Q: What does MACE-MPA-0 (machine-learned potential) give for BaIn6AlGa (space group #99) (remark: doubtful: it relaxed to a cell whose proportions differ from the given one's by over 8%)?
A: The enthalpy of formation is -0.14 eV/atom.

Q: What does DFT-LDA give for ordered Hf0.5Ti0.5Pd2 (space group #65)?
A: The enthalpy of formation is -0.72 eV/atom.

Task: estimate the SOGGA result for a 2D sheet of Cu2Bi2O2SSe (space group #99) (1 layer) (remark: doubtful: it includes the strain energy of another functional's geometry).
Answer: enthalpy of formation -0.53 eV/atom

Task: estimate the r2SCAN meta-GGA result for Fe2IrRh6 (space group #12).
Answer: enthalpy of formation -0.04 eV/atom

Q: What does r2SCAN meta-GGA give for SrZrSe3 (space group #62)?
A: The enthalpy of formation is -1.89 eV/atom.

Task: estimate the PET-MAD-S 1.6 (machine-learned potential) result for MgGa6Al (space group #123).
Answer: enthalpy of formation 0.05 eV/atom

Q: What does HSE06 hybrid DFT give for NaSrLaF6 (space group #143)?
A: The enthalpy of formation is -3.94 eV/atom.

Task: estimate the DFT-LDA result for Zr3NbSe8 (space group #166) (remark: doubtful: it includes the strain energy of another functional's geometry).
Answer: enthalpy of formation -1.18 eV/atom

Q: What does DFT (PBEsol) give for Rb5AgO2S (space group P4/mmm)?
A: The enthalpy of formation is -0.98 eV/atom.

Task: estimate the HSE06 hybrid DFT result for Zr3TiO8 (space group Cmmm).
Answer: enthalpy of formation -3.44 eV/atom

Task: estimate the vdW-DF2 result for CsRbMgI4 (space group #107).
Answer: enthalpy of formation -1.62 eV/atom

Task: estimate the r2SCAN meta-GGA result for Mg2ZnCdTeSe3 (space group #8).
Answer: enthalpy of formation -1.01 eV/atom

Task: estimate the DFT (PBEsol) result for Ni2MnFe (space group #5) (remark: doubtful).
Answer: enthalpy of formation 0.02 eV/atom

Task: estimate the SevenNet-l3i5 (machine-learned potential) result for Ba2PdSe (space group #166).
Answer: enthalpy of formation -1.23 eV/atom

Task: estimate the DFT (PBEsol) result for Al6NAsSb4 (space group #5).
Answer: enthalpy of formation -0.20 eV/atom

Q: What does r2SCAN meta-GGA give for Sc4Pt2AgZn (space group #166)?
A: The enthalpy of formation is -0.87 eV/atom.